Calculated properties

rutile HfO2(100) surface, 9.7 Å film by HSE06@PBE → computed band gap 5.98 eV [measured: bulk HfO2 (monoclinic, P21/c): band gap = 5.7 eV]
InGaAlP3(11-20) surface (P3m1), 8.0 Å film by HSE06@PBE → computed band gap 2.09 eV
Sr2HgSn (I4/mmm) by DFT-PBEsol → computed band gap 0.21 eV
In3PAsSb(010) surface (Imm2), 4.4 Å film by DFT-PBE → computed band gap 1.01 eV
zinc blende Si0.5Ge0.5(110) surface, 5.9 Å film, hydrogen-capped by revPBE → computed band gap 1.59 eV [measured: Si0.5Ge0.5 (alloy, amorphous): optical gap = 1.43 eV (film, hydrogenated a-Si,Ge:H, about 50 at.% Ge, magnetron sputtered, Tauc plot)]
LiBiO3 (R-3c), (11-20) surface, 5.5 Å film by DFT-PBE → computed band gap 0.42 eV [measured: bulk LiBiO3 (Pccn): optical gap = 1.8 eV (diffuse reflectance)]
ordered Sn0.25Si0.5Ge0.25 (P3m1) by revTPSS → computed band gap 0.00 eV
akimotoite (MgSiO3) (R-3) by PBE0 → computed band gap 8.44 eV [measured: MgSiO3 (enstatite, Pbca): band gap = 8.8 eV (300 K, normal-incidence specular reflectance)]
Mg2SnZrO6 (I4/m) by DFT-r2SCAN → computed band gap 2.91 eV
TaVO5(010) surface (P21/m), 3.7 Å film by r2SCANh → computed band gap 3.13 eV
ferroelectric LiTaO3 (R3c), (11-20) surface, 10.3 Å film by DFT-PBE → computed band gap 3.53 eV [measured: bulk LiTaO3 (R3c): band gap = 4.7 eV]
MgGeAs2(010) surface (Pna21), 12.6 Å film by HSE06@PBE → computed band gap 1.66 eV